When neutral antisite tantalum on the aluminum sublattice (site 1 of 2) in TaPt₁₂Al₃ (P4/mmm) (32-atom cell, from the pure elements) is calculated with r2SCAN+SOC (remark: doubtful: it includes the strain energy of another functional's geometry), the formation energy is -0.3 eV.
We ran r2SCAN+D3(BJ)-ATM on neutral antisite copper on the niobium sublattice in Nb₂MoCu (P4/mmm) (32-atom cell, from the pure elements) and found that its formation energy is 1.0 eV.